Computed values

| Compound | Symmetry | Functional | Remark | ΔEf [eV per atom] |
|---|---|---|---|---|
| orthorhombic GeO6Si2 | Ima2, no. 46 | PBEsol | - | -2.37 |
| monoclinic Co3FeMnPd3 | C2/m, no. 12 | HSE06 | doubtful: it includes the strain energy of another functional's geometry | -0.31 |
| monoclinic Li2MgSe4Zr | P2/m, no. 10 | HSE06 | - | -1.47 |
| hexagonal Ba3Ca2O6Sr | P-62m, no. 189 | r2SCAN | - | -2.85 |
| rhombohedral Ag3As2K3 | R-3m, no. 166 | LAK | - | -0.45 |
| rhombohedral Co7Nb5Ta | R3m, no. 160 | PET-OMat-S (machine-learned potential) | - | -0.19 |
| orthorhombic Ta4TiTl3 | Cmmm, no. 65 | PBEsol | - | 0.34 |
| orthorhombic Cd4OSe3 | Pmn21, no. 31 | r2SCAN | - | -0.83 |
| monoclinic C4Nb3ScY | Cm, no. 8 | HSE06 | doubtful: it includes the strain energy of another functional's geometry | -0.71 |
| BiInSb2Te6 | Pm | r²SCAN+D3(BJ) | - | -0.23 |
| Cs2ZnSnTe2Se2 | C2 | r2SCAN | - | -0.89 |
| inverse perovskite GeOSr3 | Pnma, no. 62 | PBEsol+D3 | doubtful: it includes the strain energy of another functional's geometry | -1.68 |
| orthorhombic MoTaW2 | Immm, no. 71 | HSE06 | doubtful: it includes the strain energy of another functional's geometry | -0.13 |
| monoclinic AlInO8W2 | Cm, no. 8 | r2SCAN | - | -2.39 |
| trigonal Al6La2Pd | P-3m1, no. 164 | PBEsol | - | -0.53 |
| CsMgI3 | P63/mmc | r2SCAN | - | -1.62 |